crystal, space group, system, method, result
YMgCu₄, F4̄3m, H at an interstitial site, r²SCAN, binding energy of a single interstitial H atom -0.05 eV; lattice volume expansion due to a single hydrogen interstitial 3.0 Å³; net spin moment change of the simulation cell after inserting one hydrogen atom 0.00 Bohr magnetons
YF3, P63/m, -, PBEsol ΔSCF, Stokes shift ΔS for Ce³⁺ ions 0.74 eV; energy depth of the 5d state of trivalent cerium below the conduction-band edge 1.36 eV
"NV⁻ center in 3C-SiC (2.24% ¹³C, 2% ²⁹Si) with a side Ge atom under (−2, −2, 0)% strain", -, -, r²SCAN hyperfine tensors in a cluster-correlation expansion, "T_2,Ramsey 0.764 µs; Hahn-echo decay time 1.47 ms"
Tl₂ZnI₄, P2₁/m, -, r²SCAN+rVV10, formation energy -0.71 eV atom⁻¹
ZnSbF₇, Imma, -, HSE, calculated band gap E_g 5.65 eV
Ba4Pt3Au, P-3m1, (0001) surface, r²SCAN, surface energy 0.62 J m⁻²
RbPt2Ge2, Fmmm, (001) surface, GGA-PBE, surface energy 0.24 J m⁻²
Cs₂Th(AsO₄)₂, I4₁/amd, -, r²SCAN, volumetric mass density 5.12 g/cc; formation energy ΔE_cp relative to the most competing phases -22 meV per atom; cohesive energy 5.05 eV atom⁻¹
Mg₂Ir₂Al, I4/mmm, (001) facet, RPBE, E_ad of H using RPBE 0.02 eV; ΔE_ads(CH₃) at the RPBE level 1.00 eV; difference in adsorption energy (H minus CH₃) calculated with the RPBE functional -0.98 eV
Sr3AlO4F, I4/mcm, -, r²SCAN+rVV10, calculated band gap E_g 5.11 eV
BaLa₃Al₄Ge₂, Amm2, -, r²SCAN, calculated band gap E_g 0.00 eV
"ZrO2: monoclinic ZrO2 with 1 Nb added, and 2 O and 1 Zr removed, in charge state +2, structure 6c306d", -, -, PBEsol, energy relative to the initial configuration -0.48 eV